DFT results

crystal  space group  case  method  volume [Å³/atom]
TaV5Rh2  P-4m2  -1% biaxial strain in the (001) plane  PET-OMAD-S (machine-learned potential)  13.6